Computed values

Task: estimate the CCSD(T)//ωB97X-D3(BJ) result for O⁻ production by DEA to gas-phase ClNO2 with ClNO as the neutral fragment (remark: not checked against measurements).
Answer: 0 K thermochemical limit for the reaction 1.50 eV

Q: What does r2SCAN+rVV10 give for a (001)-oriented SrTiO3/LaAlO3 perovskite superlattice (2 + 2 cation planes per period, cell relaxed to zero stress, P4bm) (remark: not checked against measurements)?
A: The La-site ECoN is 11.1, the largest lanthanum shift from the ideal position is 0.17 angstrom, the mean bond distance around Ti is 1.934 angstrom, the shortest nearest-neighbour bond length at Ti sites is 1.852 angstrom, the Ti-site ECoN is 5.7 and the largest titanium shift from the ideal position is 0.17 angstrom.

Task: estimate the r2SCAN meta-GGA result for an In atom (bonded to 5 O; 3.79 Å from the defect) at an O vacancy (charge +2; the missing O was bonded to 2 In and 1 Ga; nearest metals Ga at 1.7 Å, In at 2.5 Å, In at 2.7 Å, Zn at 3.1 Å and In at 3.4 Å) in amorphous InGaZnO4 with a low mass density of 4.75 g cm⁻³ (remark: not checked against measurements; a learned potential made the glass; without the cell's charged background, about 0.2 eV higher per unit of positive charge; with the core hole its sign may differ).
Answer: initial-state In 1s binding energy relative to the average for indium in the defect-free film 0.14 eV and initial-state In 1s core-level binding energy shift relative to the same atom in the defect-free structure 0.28 eV

Task: estimate the r2SCAN+rVV10 result for MoCl5 adsorbed on a full inhibitor layer of aniline (bound by aniline + OH* → C6H6N* + H2O; 4.5 per nm²) on amorphous Al2O3 with 7.2 OH per nm² (1.11 nm² cell) (remark: not checked against measurements; one patch of a glass that a learned potential made; the slab has a lower form).
Answer: ΔE_ads for the molecularly adsorbed state (negative = stable) -0.64 eV

Task: estimate the r2SCAN+rVV10 result for a Hf atom (in C2H8GaHfO3; bonded to 3 O, and to 2 O of the surface) of the adsorbed product of the step Hf-O-H* + GaMe3 → Hf-O-GaMe2* + CH4 (earlier: HfCl4 binds at O-H and loses Cl as HCl, then H2O replaces the grafted group's Cl with OH, releasing HCl (three times)) on α-cristobalite SiO2(101) with 4.9 single silanols per nm² (coverage 0.61 per nm²) (remark: the product may have lower forms).
Answer: Hf-O bond length (min) 1.95 angstrom, largest bond length d(Hf–O) 2.03 angstrom, min. Hf-O bond length (to surface) 1.94 angstrom, longest Hf–O bond length to the surface 2.29 angstrom and height relative to the topmost heavy atom of the surface before adsorption 1.1 angstrom

Task: estimate the PBE0-D4//rev-vdW-DF2 result for solid W(C10H16Si)(CO)3 (C10H16Si has SMILES Cc1ccc([Si](C)(C)C)cc1) (molecular crystal, space group P21/c, 4 formula units per primitive cell, hypothetical packing copied from the Cr analogue) (remark: the same calculation in rev-vdW-DF2 missed its lab check on differences between like compounds).
Answer: static sublimation energy without vibrational contributions 117.6 kJ mol⁻¹, subl. enthalpy (298 K, ΔE_static − 2RT approximation) 112.6 kJ mol⁻¹ and static sublimation energy (D4 dispersion term only) 110.2 kJ mol⁻¹

Q: What does r2SCAN meta-GGA give for an In atom (with a share of the trapped electrons; neighbours O at 2.21, 2.24, 2.27, 2.37, 2.39 and 2.41 Å; nearest metal In at 2.86 Å; 3.55 Å from the defect) at an O vacancy holding one H (charge -1; as H on metal; the missing O was bonded to 2 In and 1 Zn; nearest metals In at 2.0 Å, Zn at 2.3 Å, In at 2.5 Å, Ga at 2.8 Å and Ga at 3.4 Å) in amorphous multicomponent oxide with In, Ga and Zn cations in a mole ratio of 3:2:1 (remark: a learned potential made the glass; it may ionize in a larger cell; metals trap two of the electrons, and in HSE06 such forms are almost never as stable as charge +1)?
A: The increase in s-electron count within the atomic sphere relative to the same atom without the defect is 0.05.

Q: What does r2SCAN+rVV10 give for one Ne atom in a-SiO2 with OH:Si = 1:6 (Si36O75H6 cell) (activated complex at the bottleneck of one simulation box, ring composition Si7O7, nearest atom of the unperturbed glass 2.01 Å from the center, minimum guest–host separation r(Ne···H) = 2.16 Å) (remark: the glass is a bond-switching model)?
A: The atoms-in-molecules (AIM) charge on neon is -0.03 e, the max. atomic displ. (host atoms) is 0.29 angstrom and the strain energy stored in the glass is 0.16 eV.

Task: estimate the CCSD(T)//ωB97X-D3(BJ) result for dissociative electron ionisation of an isolated GeH2(OH) molecule giving neutral GeH(OH), H⁺ and 2 outgoing electrons (remark: not checked against measurements).
Answer: 0 K thermochemical limit for the reaction 15.38 eV

Q: What does HSE06 ΔSCF on r2SCAN geometries give for As incorporated on the Si sublattice in β-N4Si3 (charge +1, atom: Si with 4 N at 1.72 to 1.76 Å, 2.9 Å from the defect) (remark: such values missed their lab check; the frozen core may make Si's shifts 10 to 20% too large)?
A: The ΔE_B(Si 2p) relative to the perfect crystal is 0.64 eV.

Q: What does vdW-DF2 give for SnCl4 on clean Cu(111) (coverage 1.14 per nm², reacted: split into SnCl2 (on Cu) and 2 × Cl (on Cu), 2 Sn-Cl bonds opened) (remark: the same calculation in r2SCAN+rVV10 missed its lab check)?
A: The reactive adsorption energy E_ads vs. gas-phase adsorbate (more negative = stronger binding) is -2.46 eV.

Q: What does transition-state theory on rev-vdW-DF2//r2SCAN+rVV10 give for HfCl4 adsorbed on a full inhibitor layer of aniline (bound by aniline + OH* → C6H6N* + H2O; 3.9 per nm²), less one molecule per cell, on amorphous Ta2O5 film surface with an areal OH density of 4.7/nm² (in-plane cell area 1.27 nm²) (remark: not checked against measurements; one patch of a glass that a learned potential made; the slab has a lower form; with estimated vibrations)?
A: The Arrhenius activation energy E_a,des for desorption of the intact molecule, T = 250 °C is 0.85 eV, the decadic logarithm of the molecular desorption rate constant in s⁻¹ at 150 °C is 7.6, the decadic logarithm of the molecular desorption rate constant in s⁻¹ at 250 °C is 9.5 and the decadic logarithm of the molecular desorption rate constant in s⁻¹ at 350 °C is 10.9.

Q: What does RPBE give for a (32-53) twin boundary in hcp ruthenium (remark: the same calculation in r2SCAN missed its lab check)?
A: The excess energy of the grain boundary per unit area is 1.938 J/m^2.

Q: What does r2SCAN-D4//PBE0-D3(BJ) give for the gas-phase reaction SiMe3(OMe) + H2O → SiMe2(OH)(OMe) + CH4 (remark: not checked against measurements; the barrier from the reactants' complex may be much higher)?
A: The ΔH‡ (298 K), one step, relative to separated reactants is 166.1 kJ mol⁻¹.

Task: estimate the r2SCAN-D4//ωB97X-D3(BJ) result for the H⁻ + SiH(SiH3)2⁺ ion-pair channel of gas-phase Si3H8 under electron impact (remark: not checked against measurements).
Answer: 0 K thermochemical limit for the reaction 10.37 eV

Q: What does rev-vdW-DF2 give for the reaction SiH2OC(CF3)(CHC(CF3)(O))* → hfac* + SiH2* on Rh(211) (hfac: hexafluoroacetylacetonate) (remark: not checked against measurements)?
A: The energy of reaction with all species adsorbed separately is -0.34 eV.